formula; system; method; remark; E_seg relative to the same defect in bulk WSi2 (negative = bound) [eV]
diffusion of the pair of substitutional B and a vacancy on Si sites along the (103)[010] symmetric tilt grain boundary in C11b WSi2; -; DFT-PBEsol; not checked against measurements; -1.64
diffusion of the Si vacancy along the coincidence interface of tetragonal WSi2(110) with Ta-terminated WC-type TaN(0001); matched at 4:9 surface cells, rotated by 0.2°, TaN strained by 3.1% and 2.3%; RPBE; "the same calculation in r2SCAN missed its lab check; an idealized interface"; -0.78